tetragonal Ba2BiCa2PS (No. 107) by PBEsol (remark: doubtful) → hole effective mass (harmonic mean over directions) 0.196 mₑ
Ni2Ge3Si (Aem2) by MACE-MPA-0 (machine-learned potential) → lowest zone-centre optic mode frequency (negative when imaginary) 89.06 1/cm
trigonal Al2Co2Sn (No. 164), on the lattice of Co2Al2Ge by r2SCAN → density of electronic states g(E) within roughly 0.2 eV on either side of the Fermi level 0.536 states/eV per atom
orthorhombic Bi2O6Te (No. 64) by r2SCAN → volume per atom 13.4 Å³ per atom
V9S8 (P1) by PET-OMat-S (machine-learned potential) (remark: without LO-TO splitting) → highest-frequency Γ mode without LO–TO splitting 403 1/cm
inverse Heusler CoFe2Ge by LDA → ΔEf -0.21 eV per atom
cubic F3Mn (No. 221), spins alternating (001) planes by vdW-DF-cx (remark: doubtful: it includes the strain energy of another functional's geometry) → E − EFM (FM-initialized reference) 81.98 meV per Mn atom
cubic Ag3Fe (No. 221) by WC (remark: not the ground state; without LO-TO splitting) → highest-frequency Γ mode without LO–TO splitting 206 1/cm